Simulation summary

α-quartz SiO2(10-10) with 7.6 vicinal silanols per nm², etch step (*O)2Si(OH)2 + H2O(g) → (*O)Si(OH)3 + *OH (H2O breaking the Si-O back bond, with a neighbouring group of the surface as the proton's relay; once the site has reacted with 1 H2O), 1.31 nm² cell by transition-state theory on r2SCAN+rVV10 (remark: this method missed its lab check on barriers; a higher saddle may lie on the way) → log10 of the reaction rate per free site in s⁻¹ from the gas phase at 1 Torr and 25 °C -14.2, log10 of the reaction rate per free site in s⁻¹ from the gas phase at 1 Torr and 250 °C -7.8, log10 of the reaction rate per free site in s⁻¹ from the gas phase at 1 Torr and 600 °C -4.3, base-10 logarithm of the first-order rate constant in s⁻¹ for reaction of the adsorbed reactant at 25 °C -14.0, base-10 logarithm of the first-order rate constant in s⁻¹ for reaction of the adsorbed reactant at 250 °C -3.1, base-10 logarithm of the first-order rate constant in s⁻¹ for reaction of the adsorbed reactant at 600 °C 2.6